First-principles data

At the LAK on r2SCAN geometries level, a hydroxyl's O at an O vacancy holding two H (charge +2) in non-crystalline In-Ga oxide of metal composition In:Ga = 2:1 (remark: such values missed their lab check; a learned potential made the glass; some sites include a lasting rearrangement of the glass) shows a mean magnitude of the ¹⁷O quadrupolar coupling constant C_Q over 8 sites of 5.59 MHz, a smallest absolute ¹⁷O quadrupole coupling constant C_Q among 8 sites of 3.69 MHz, a maximum magnitude of the ¹⁷O quadrupolar coupling constant C_Q over 8 sites of 6.89 MHz and a 1σ scatter of absolute ¹⁷O C_Q values over 8 sites of 0.91 MHz.
According to LAK on r2SCAN geometries, a hydroxyl's O at interstitial H (charge -1; with two electrons trapped on metals) in a-InGaZnO₄ at a low density of 4.75 g/cm³ (remark: such values missed their lab check; a learned potential made the glass; some sites may ionize in a larger cell; some sites aren't minima in HSE06; some sites include a lasting rearrangement of the glass; most sites are probably less stable than at charge +1) has a ¹⁷O C_Q magnitude (mean of the 7 sites with 1 In and 1 Zn neighbors) of 6.31 MHz and a ¹⁷O C_Q magnitude (mean of the 4 sites with 1 In and 2 Zn neighbors) of 6.64 MHz.
According to HSE06 on r2SCAN geometries, the O atom (of those within 4 Å) whose 1s level changes most at an O vacancy (charge 0) in amorphous In-Zn oxide (In:Zn = 1:1) (remark: such values missed their lab check; a learned potential made the glass; some sites may ionize in a larger cell; some sites aren't minima in HSE06; some sites include a lasting rearrangement of the glass) has a mean magnitude of the ¹⁷O quadrupolar coupling constant C_Q over 25 sites of 2.63 MHz, a smallest absolute ¹⁷O quadrupole coupling constant C_Q among 25 sites of 1.26 MHz, a maximum magnitude of the ¹⁷O quadrupolar coupling constant C_Q over 25 sites of 5.47 MHz, a 1σ scatter of absolute ¹⁷O C_Q values over 25 sites of 0.88 MHz, a ¹⁷O C_Q magnitude (mean of the 10 sites with 2 In and 2 Zn neighbors) of 2.73 MHz and a ¹⁷O C_Q magnitude (mean of the 3 sites with 3 In and 1 Zn neighbors) of 1.84 MHz.
At the HSE06 on r2SCAN geometries level, a hydroxyl's O at interstitial H (charge +1) in non-crystalline In-Ga oxide of metal composition In:Ga = 3:1 (remark: such values missed their lab check; a learned potential made the glass; some sites aren't minima in HSE06; some sites include a lasting rearrangement of the glass) shows a mean magnitude of the ¹⁷O quadrupolar coupling constant C_Q over 33 sites of 5.31 MHz, a smallest absolute ¹⁷O quadrupole coupling constant C_Q among 33 sites of 3.56 MHz, a maximum magnitude of the ¹⁷O quadrupolar coupling constant C_Q over 33 sites of 6.86 MHz, a 1σ scatter of absolute ¹⁷O C_Q values over 33 sites of 0.92 MHz, a ¹⁷O C_Q magnitude (mean of the 9 sites with 2 In and 1 Ga neighbors) of 5.17 MHz and a ¹⁷O NQCC magnitude abs(C_Q), averaged over the 17 sites where it is bonded to 3 In of 5.10 MHz.
According to DFT-r2SCAN, a hydroxyl's O at interstitial H (charge -1; with two electrons trapped on metals) in non-crystalline Ga-Zn oxide of metal composition Ga:Zn = 1:1 (remark: such values missed their lab check; a learned potential made the glass; some sites may ionize in a larger cell; most sites include a lasting rearrangement of the glass) has a ¹⁷O NQCC magnitude abs(C_Q), averaged over the 6 sites where it is bonded to 2 Zn of 6.02 MHz and a ¹⁷O NQCC magnitude abs(C_Q), averaged over the 6 sites where it is bonded to 3 Zn of 4.16 MHz.
According to DFT-r2SCAN, the O atom (of those within 4 Å) whose 1s level changes most at interstitial H (charge -1) in non-crystalline In-Zn oxide of metal composition In:Zn = 5:1 (remark: such values missed their lab check; a learned potential made the glass; some sites aren't minima in HSE06; some sites include a lasting rearrangement of the glass; most sites probably have a lower form) has a mean magnitude of the ¹⁷O quadrupolar coupling constant C_Q over 30 sites of 3.35 MHz, a smallest absolute ¹⁷O quadrupole coupling constant C_Q among 30 sites of 1.50 MHz, a maximum magnitude of the ¹⁷O quadrupolar coupling constant C_Q over 30 sites of 5.80 MHz, a 1σ scatter of absolute ¹⁷O C_Q values over 30 sites of 1.30 MHz, a ¹⁷O NQCC magnitude abs(C_Q), averaged over the 11 sites where it is bonded to 3 In of 4.31 MHz and a ¹⁷O C_Q magnitude (mean of the 9 sites with 3 In and 1 Zn neighbors) of 2.63 MHz.
According to LAK on r2SCAN geometries, the O atom (of those within 4 Å) whose 1s level changes most at an O vacancy holding one H (charge +1) in amorphous indium gallium zinc oxide with an atomic ratio of In:Ga:Zn = 5:1:3 (remark: such values missed their lab check; a learned potential made the glass; some sites aren't minima in HSE06; some sites include a lasting rearrangement of the glass) has a mean magnitude of the ¹⁷O quadrupolar coupling constant C_Q over 18 sites of 3.14 MHz, a smallest absolute ¹⁷O quadrupole coupling constant C_Q among 18 sites of 1.24 MHz, a maximum magnitude of the ¹⁷O quadrupolar coupling constant C_Q over 18 sites of 5.31 MHz, a 1σ scatter of absolute ¹⁷O C_Q values over 18 sites of 1.21 MHz and a ¹⁷O C_Q magnitude (mean of the 4 sites with 3 In and 1 Zn neighbors) of 2.04 MHz.
According to LAK on r2SCAN geometries, the O atom (of those within 4 Å) whose 1s level changes most at interstitial H (charge -1) in non-crystalline Ga-Zn oxide of metal composition Ga:Zn = 1:5 (remark: such values missed their lab check; a learned potential made the glass; some sites include a lasting rearrangement of the glass; most sites probably have a lower form) has a mean magnitude of the ¹⁷O quadrupolar coupling constant C_Q over 27 sites of 3.03 MHz, a smallest absolute ¹⁷O quadrupole coupling constant C_Q among 27 sites of 1.12 MHz, a maximum magnitude of the ¹⁷O quadrupolar coupling constant C_Q over 27 sites of 5.29 MHz, a 1σ scatter of absolute ¹⁷O C_Q values over 27 sites of 1.12 MHz, a ¹⁷O C_Q magnitude (mean of the 7 sites with 1 Ga and 3 Zn neighbors) of 2.56 MHz and a ¹⁷O NQCC magnitude abs(C_Q), averaged over the 6 sites where it is bonded to 3 Zn of 3.80 MHz.
At the HSE06 on r2SCAN geometries level, the O atom (of those within 4 Å) whose 1s level changes most at an O vacancy holding one H (charge -1; with two electrons trapped on metals) in non-crystalline In-Ga oxide of metal composition In:Ga = 1:5 (remark: such values missed their lab check; a learned potential made the glass; some sites may ionize in a larger cell; some sites aren't minima in HSE06; some sites include a lasting rearrangement of the glass; most sites are probably less stable than at charge +1) shows a mean magnitude of the ¹⁷O quadrupolar coupling constant C_Q over 29 sites of 5.01 MHz, a smallest absolute ¹⁷O quadrupole coupling constant C_Q among 29 sites of 2.78 MHz, a maximum magnitude of the ¹⁷O quadrupolar coupling constant C_Q over 29 sites of 6.72 MHz, a 1σ scatter of absolute ¹⁷O C_Q values over 29 sites of 1.07 MHz, a ¹⁷O NQCC magnitude abs(C_Q), averaged over the 12 sites where it is bonded to 3 Ga of 5.48 MHz and a ¹⁷O C_Q magnitude (mean of the 10 sites with 1 In and 2 Ga neighbors) of 5.15 MHz.
At the LAK on r2SCAN geometries level, a hydroxyl's O at interstitial H (charge +1) in amorphous indium gallium zinc oxide with an atomic ratio of In:Ga:Zn = 5:1:6 (remark: such values missed their lab check; a learned potential made the glass; some sites aren't minima in HSE06; some sites include a lasting rearrangement of the glass) shows a mean magnitude of the ¹⁷O quadrupolar coupling constant C_Q over 30 sites of 5.59 MHz, a smallest absolute ¹⁷O quadrupole coupling constant C_Q among 30 sites of 3.61 MHz, a maximum magnitude of the ¹⁷O quadrupolar coupling constant C_Q over 30 sites of 7.37 MHz, a 1σ scatter of absolute ¹⁷O C_Q values over 30 sites of 1.16 MHz, a ¹⁷O C_Q magnitude (mean of the 11 sites with 2 In and 1 Zn neighbors) of 5.60 MHz and a ¹⁷O NQCC magnitude abs(C_Q), averaged over the 7 sites where it is bonded to 3 In of 5.84 MHz.
According to HSE06 on r2SCAN geometries, the O atom (of those within 4 Å) whose 1s level changes most at an O vacancy holding one H (charge -1; with two electrons trapped on metals) in non-crystalline In-Ga oxide of metal composition In:Ga = 1:1 (remark: such values missed their lab check; a learned potential made the glass; some sites may ionize in a larger cell; some sites aren't minima in HSE06; some sites include a lasting rearrangement of the glass; most sites are probably less stable than at charge +1) has a ¹⁷O C_Q magnitude (mean of the 6 sites with 3 In and 1 Ga neighbors) of 2.72 MHz and a ¹⁷O C_Q magnitude (mean of the 8 sites with 1 In and 2 Ga neighbors) of 5.09 MHz.